formula  symmetry  method  result
Cs2Te  #62  r²SCAN+rVV10  volume 49 Å3/atom
Lu3Ir  #62  r²SCAN  crystallographic density D_x 12.14 g/cc; formation energy with respect to competing phases -5 meV per atom; cohesive energy 5.69 eV/atom; DOS at E_F 0.66 per eV per atom
SrCa(TeO3)2  P21/m  r²SCAN  magnetic moment 0.0 μB/atom
Cu2AuNbSe4  #111  HSE06  calculated bandgap energy 1.8 eV